Simulation summary

compound & symmetry & case & theory & remark & engineering shear strain γ$_{m}$ corresponding to the stress maximum [%] \\
\hline
GaSb & F-43m & in shear on (001) along [100], other stresses relaxed & RPBE & not checked against measurements & 24.5 \\